DFT results

* monoclinic AlBN$_{2}$ in No. 8, under uniaxial strain of +4.5% in the [010] direction: DFT (PBEsol) (remark: doubtful) hole mass (harmonic mean over directions) 1.326 m_e
* trigonal ZnSnN$_{2}$ (zinc tin nitride) in No. 156: DFT (PBE) lowest optical phonon at the zone centre (negative if imaginary) 91.98 cm⁻¹